First-principles data

1. GaTaCSn (P3m1), at 1.5 GPa: PBEsol average DOS within approximately ±0.2 eV of the Fermi level 0.482 states/eV per atom
2. intermetallic TiCoCuAl (P4mm), +1% uniaxial strain along [100]: r2SCAN average DOS within approximately ±0.2 eV of the Fermi level 0.649 states/eV per atom, ⟨vF⟩ 3.078 10⁵ m/s, E(ε) − E(0) 0.799 meV/atom, σ (uniaxial, tension positive) 1.801 GPa
3. intermetallic AlPt (R-3m), on the lattice of NiPt: r2SCAN average DOS within approximately ±0.2 eV of the Fermi level 0.317 states/eV per atom, ⟨vF⟩ 8.479 10⁵ m/s
4. Li2ZnMnO4 (P-6m2): r2SCAN average DOS within approximately ±0.2 eV of the Fermi level 0.459 states/eV per atom, spin polarisation in the vicinity of the Fermi level 97.45 %, largest single-site spin moment (m_max) 3.179 Bohr magnetons
5. hcp Cu, +3% uniaxial strain along [11-20]: r2SCAN average DOS within approximately ±0.2 eV of the Fermi level 0.311 states/eV per atom, ⟨vF⟩ 10.10 10⁵ m/s, E(ε) − E(0) 4.257 meV/atom, σ (uniaxial, tension positive) 3.704 GPa
6. intermetallic LuAg2In (Fm-3m): PBEsol average DOS within approximately ±0.2 eV of the Fermi level 0.360 states/eV per atom, ⟨vF⟩ 7.725 10⁵ m/s
7. intermetallic Co3Pt2Cu3 (P4mm), -3% biaxial strain in the (001) plane: AM05 average DOS within approximately ±0.2 eV of the Fermi level 0.867 states/eV per atom, spin polarisation in the vicinity of the Fermi level -52.23 %, largest single-site spin moment (m_max) 1.778 Bohr magnetons
8. CuNi2O3 (copper nickel oxide) (I4/mmm): PBE average DOS within approximately ±0.2 eV of the Fermi level 0.548 states/eV per atom, spin polarisation in the vicinity of the Fermi level 33.50 %, largest single-site spin moment (m_max) 1.363 Bohr magnetons
9. intermetallic TaWNi6 (P-6m2), -2.4% biaxial strain in the (0001) plane, other dimensions held: r2SCAN average DOS within approximately ±0.2 eV of the Fermi level 0.467 states/eV per atom, E(ε) − E(0) 28.93 meV/atom, mean in-plane stress (negative in compression) -17.20 GPa
10. D023 HfAl3, at 5 GPa: LAK average DOS within approximately ±0.2 eV of the Fermi level 0.262 states/eV per atom
11. intermetallic Au3Ag3Sn2 (Pm), +4.5% shear strain between [001] and [010]: PBEsol (remark: doubtful) average DOS within approximately ±0.2 eV of the Fermi level 0.310 states/eV per atom
12. D022 TiAl3 (I4/mmm): WC average DOS within approximately ±0.2 eV of the Fermi level 0.431 states/eV per atom, ⟨vF⟩ 4.712 10⁵ m/s
13. TaSi3C2Ge2 (Pm): PBE average DOS within approximately ±0.2 eV of the Fermi level 0.176 states/eV per atom
14. SnNbGe2 (tin niobium germanide) (P-4m2): PBEsol average DOS within approximately ±0.2 eV of the Fermi level 0.763 states/eV per atom, ⟨vF⟩ 3.569 10⁵ m/s
15. La2NiZnSb4 (P-4m2), -0.8% biaxial strain in the (110) plane: PBEsol average DOS within approximately ±0.2 eV of the Fermi level 0.329 states/eV per atom, E(ε) − E(0) 1.320 meV/atom, mean in-plane stress (negative in compression) -1.064 GPa
16. Nb2Se2STe, freestanding sheet: r2SCAN average DOS within approximately ±0.2 eV of the Fermi level 0.731 states/eV per atom
17. intermetallic MnFePt6 (P4/mmm): LDA average DOS within approximately ±0.2 eV of the Fermi level 0.885 states/eV per atom, spin polarisation in the vicinity of the Fermi level -2.45 %, largest single-site spin moment (m_max) 3.762 Bohr magnetons
18. PbSi3 (lead silicide) (P-3m1): PBE average DOS within approximately ±0.2 eV of the Fermi level 0.164 states/eV per atom
19. BaCaSb4 (barium calcium antimonide) (Pm), -3% biaxial strain in the (100) plane, other dimensions held: PW91 (remark: doubtful: the k-mesh, or the interpolation on it, may be too coarse) average DOS within approximately ±0.2 eV of the Fermi level 0.270 states/eV per atom
20. Ge-II: GFN1-xTB (tight binding) average DOS within approximately ±0.2 eV of the Fermi level 0.401 states/eV per atom, ⟨vF⟩ 12.49 10⁵ m/s
21. Pb3Si5 (lead silicide) (Pmm2): r2SCAN average DOS within approximately ±0.2 eV of the Fermi level 0.206 states/eV per atom
22. B2 CoFe (Pm-3m): rSCAN average DOS within approximately ±0.2 eV of the Fermi level 0.379 states/eV per atom, ⟨vF⟩ 5.548 10⁵ m/s, spin polarisation in the vicinity of the Fermi level -26.81 %, largest single-site spin moment (m_max) 3.041 Bohr magnetons; vs lab value: ordered moment 2.9 μB (for Fe)
23. NiSi (nickel silicide) (Pmmn), +2.4% biaxial strain in the (100) plane, other dimensions held: SCAN average DOS within approximately ±0.2 eV of the Fermi level 0.269 states/eV per atom, ⟨vF⟩ 5.959 10⁵ m/s
24. cubic perovskite NaMoO3: PBEsol (remark: doubtful) average DOS within approximately ±0.2 eV of the Fermi level 0.201 states/eV per atom